Calculated properties

CuRh in P4/mmm
functional: WC
remark: doubtful: it includes the strain energy of another functional's geometry
mixing enthalpy (reference states: Rh and Cu, both in space group Fm-3m): 159.8 meV per atom